When the (110) Sr$_{2}$As surface (I4/mmm) (half a plane of Sr termination above SrAs) is calculated with r2SCAN+rVV10, the outer atoms move out from slab middle (Sr) is 0.04 Å.